Within r2SCAN+rVV10, averaged at 300 K, β-divanadium pentoxide is found to have a mean hole mass of 3.58 mₑ.
2H-NbLiS2 in P63/mmc was studied in r2SCAN, averaged at 300 K, where its mean hole mass equals 0.58 mₑ.
TeO3 in R-3c was studied in a calculation of effective masses (r2SCAN on HSE06's structure, without spin-orbit coupling), where its mean hole mass equals 3.61 mₑ, its density-of-states mass of the electrons equals 0.58 mₑ, its electron mass in the lightest direction equals 0.46 mₑ, its electron mass in the heaviest direction equals 0.68 mₑ, its electrons' distance to the next band at their edge equals 5.00 eV and its density-of-states mass of the holes equals 9.33 mₑ.
CsCl-type thallium monoiodide was studied in r2SCAN+rVV10, averaged at 300 K, where its mean hole mass equals 0.57 mₑ.